First-principles data

We ran r2SCAN ΔSCF on HSE06 geometries on an Al atom (bonded to 5 O at 1.82 to 2.01 Å; 1.7 Å from the defect's centre; 1.9 Å into the amorphous Al2O3 from the interface at the C face (000-1) of 4H-SiC) at an O vacancy (charge +2; 2.1 Å into the amorphous Al2O3 from the interface at the C face (000-1) of 4H-SiC) in a stack of 4H-SiC(0001) with an overlayer of Al2O3 (remark: atoms' shifts narrowly missed their lab check; one small model of the interface; includes a wider rearrangement of the stack; the frozen core made Al's shifts 12% off in test molecules) and found that its Al 2p XPS peak shift toward higher binding energy from the average position inside the amorphous Al2O3 before the defect is introduced is 0.93 eV.